Within r2SCAN+U, F6FrMn2 (Imma, orthorhombic) is found to have a total spin magnetic moment with spin-orbit coupling of 9.00 μB per formula unit.

Within r2SCAN+rVV10, Ba4I5Mn2S4 (C2, monoclinic) is found to have a total spin magnetic moment with spin-orbit coupling of 1.00 μB per formula unit.